r²SCAN predicts that LaPt3Ge [P4mm] has a lanthanum electric field gradient (Vzz) of 2.50 ×10²¹ V/m², a magnitude of CQ(La) of 12.5 MHz and a highest zero-field quadrupole resonance frequency of the La nuclei of 2.67 MHz.
r2SCAN shifted to the HSE06 gap gives SrFePtO6 [P312] a long-wavelength limit of the optical refractive index n∞ of 3.57, a high-frequency relative permittivity of 13.5, a refractive index at 589 nm of 2.49, a long-wavelength birefringence of 2.086, an optical birefringence at 589 nm of 1.686 and a direct optical absorption onset E_onset at 1 μm⁻¹ of 0.84 eV.
r²SCAN predicts that a Cr-for-Al substitution (Cr_Al) in amorphous AlHfO (atomic ratio Al:Hf:O = 25:12.5:62.5) (average over sites) (remark: the same calculation in HSE06 failed its lab check; a learned potential made the glass) has a (3+/1+) transition level above the valence band of 0.33 eV.
r²SCAN gives Na4Tb3PuS8 [R-3m] a magnitude of the Pu spin magnetic moment with spin-orbit coupling, excluding 4f moments of 4.54 μ_B.
r²SCAN predicts that Ag3Au2In [C2/c] has a gold electric field gradient (Vzz) of -16.1 ×10²¹ V/m², a gold electric field gradient (EFG) asymmetry parameter of 0.35, a magnitude of CQ(Au) of 213 MHz and a highest zero-field quadrupole resonance frequency of the Au nuclei of 109 MHz.
r2SCAN with HSE06 band edges predicts that Mo on V's site in NaVO2F2 [P21] (in the growth that favours it most) (remark: further charges may be stable; Its formation energy is below zero at every Fermi level, so either the crystal takes up this defect in bulk, or a competing phase that would limit it isn't listed) has a formation energy with the Fermi level at midgap of -1.02 eV.
r2SCAN+rVV10 with HSE06 band edges gives the orthorhombic Ca3SiO (100)/orthorhombic PbCl2 (100) heterojunction (remark: this method missed its lab check) a barrier height for electrons going from the substrate to the film of 0.39 eV.
r²SCAN gives Ir2AuB2 [I4/mmm] an iridium electric field gradient (Vzz) of 9.55 ×10²¹ V/m², an iridium electric field gradient (EFG) asymmetry parameter of 0.00, a magnitude of CQ(Ir) of 188 MHz, a highest zero-field quadrupole resonance frequency of the Ir nuclei of 94.2 MHz, a gold electric field gradient (Vzz) of 11.1 ×10²¹ V/m² and a gold electric field gradient (EFG) asymmetry parameter of 0.00.
r2SCAN with spin–orbit coupling predicts that Ti4TaCo [Cmmm] has a Ta orbital moment for magnetization along the b axis of -0.040 μ_B and an orbital moment per Ta atom (M ∥ a) of -0.028 μ_B.
r2SCAN with HSE06 band edges gives a Mg-for-Tm substitution (Mg_Tm) in RbTmP4O12 [P21/c] (growth conditions most conducive to defect formation) (remark: further charges may be stable) a formation energy with the Fermi level at midgap of 0.26 eV.
r²SCAN gives CuAuAl2 [Pmm2] a magnitude of CQ(Au) of 195 MHz and a highest zero-field quadrupole resonance frequency of the Au nuclei of 101 MHz.
r²SCAN gives CoNiPt2 [Pmmm] a cobalt electric field gradient (EFG) asymmetry parameter of 0.59 and a nickel electric field gradient (EFG) asymmetry parameter of 0.24.
HSE06 with spin–orbit coupling gives hole carriers in Bi4In2S9 [P-3c1] a (S²σ/τ)_max at T = 600 K of 8.0 ×10¹⁰ W/(m K² s) and a (S²σ/τ)_max at T = 900 K of 12 ×10¹⁰ W/(m K² s).
HSE06 with spin–orbit coupling gives hole carriers in cadmium(II) oxide [P3m1] a maximum power factor per unit relaxation time (PF/τ) for Seebeck magnitudes ≥ 100 μV/K at 300 K of 9.0 ×10¹⁰ W/(m K² s).
r2SCAN with spin–orbit coupling predicts that Co2CuGe2 [Pmma] has a magnetocrystalline anisotropy K of 0.21 MJ/m³ and an E_MAE of 0.083 meV per magnetic atom.
r2SCAN with HSE06 band edges gives Ti on Hf's site in monoclinic HfO2 [P21/c] (in the growth that favours it most) (remark: further charges may be stable) a formation energy with the Fermi level at midgap of 0.44 eV.
r2SCAN+rVV10 gives CuAu(101) on K-ended KMgF3(001) (cubic perovskite structure) an interfacial distance of 2.97 Å.
r2SCAN with HSE06 band edges gives Ta on Zr's site in ZrF4 [P21/c] (in the growth that favours it most) (remark: further charges may be stable) a defect formation energy of the +1 charge state for EF at the valence band edge of -5.83 eV and a defect formation energy of the 0 charge state for EF at the valence band edge of 0.54 eV.
r2SCAN with spin–orbit coupling predicts that YMnIrGe2 [I-4m2] has an Y orbital moment for magnetization along the b axis of 0.005 μ_B, a Mn orbital moment for magnetization along the b axis of 0.048 μ_B, an orbital magnetic moment of yttrium with spins along [1 0 −0.08] of 0.002 μ_B and an orbital magnetic moment of manganese with spins along [1 0 −0.08] of 0.057 μ_B.
r2SCAN with HSE06 band edges predicts that a B self-interstitial (B_i) in lithium metaborate [I-42d] (remark: further charges may be stable) has a (2−/3−) triple acceptor level above the valence band of 8.00 eV and a (2−/3−) triple acceptor level below the conduction band of 1.21 eV.
r²SCAN gives Ba2AlH7 [C2/c] a polaron-renormalized electron effective mass of 2.9 m₀ and a polaronic hole mass of 4.5 m₀.
r²SCAN gives Ce3NbO4S3 [Pbam] a mean Bader basin volume V_Bader of Ce of 18.3 Å³, a mean Bader basin volume V_Bader of Nb of 10.5 Å³, a mean Bader basin volume V_Bader of O of 13.4 Å³ and a mean Bader basin volume V_Bader of S of 26.1 Å³.
HSE06 with spin–orbit coupling predicts that the SiSn (Sn fraction 0.09375)/SiGe (Ge fraction 0.375) heterojunction (substrate: Si(001)) (remark: the electron barrier from the first layer into the second missed its lab check) has a barrier height for holes going from the first layer to the second layer of -0.062 eV.
DD-RSH-CAM gives a Cl-for-O substitution (Cl_O) in BT2 [Pnma] (multiplicity 4, Wyckoff letter c, fractional position 0.1, 0.25, 0.92) (remark: further charges may be stable) a (1+/0) donor level below the conduction band of 1.41 eV.